PET-OMat-S (machine-learned potential) run on ordered Mg0.8Zn0.2S0.4Te0.6 (space group R3m) finished: bulk modulus = 41 GPa
PET-OMAD-S (machine-learned potential) run on SnSbCl (space group P3m1) (remark: doubtful: it relaxed to a cell whose proportions differ from the given one's by over 8%) finished: energy of formation = -0.18 eV per atom